First-principles data

bare Cu(111), F atom (in F3Ge; bonded to Ge, and to Cu of the surface; one of 2 alike) of reacted GeF4 (split into F3Ge (on Cu) and F (on Cu)), coverage 1.14 per nm² by r2SCAN+rVV10 (remark: other products may be lower) -> bond length d(F-Ge) 1.81 Å, F–Cu(surf) bond length 2.21 Å, vertical position with respect to the top non-H surface atom prior to adsorption 2.2 Å